Calculated properties

crystal; case; functional; remark; Ir 4f7/2 binding energy (referenced to the Fermi level, calibrated to one measured line) [eV]; Ir 4f7/2 binding energy shift relative to the substrate peak [eV]
Ir(111) (clean surface); "surface Ir atom (bonded to 9 Ir, and to N of the adsorbate; 0.2 Å above the adsorbate-free surface's top heavy atom; one of 2 alike) beside intact adsorbed Hf(NEtMe)4, surface coverage 0.63 nm⁻²"; PBEsol ΔSCF on r²SCAN+rVV10 geometries; its lab check passed, but had no case like this; 60.66; -0.15